An O atom (neighbours Zn at 2.05 Å (which has 4 O), In at 2.12 Å (5 O), In at 2.18 Å (3 O), In at 2.22 Å (6 O); 2.9 Å from the defect) at an O vacancy holding one H (charge 0; as H on metal; the missing O was bonded to 3 In and 1 Ga; nearest metals Ga at 1.9 Å, In at 2.3 Å, In at 2.5 Å, In at 2.8 Å and In at 2.9 Å) in amorphous InGaZnO4 of low density (5.53 g/cm³) was studied in r2SCAN (remark: a learned potential made the glass; this form is never the stable one in HSE06), where its local s spin magnetization inside the PAW sphere equals 0.005 electrons and its p-orbital spin population in the atom's PAW sphere equals 0.062 electrons.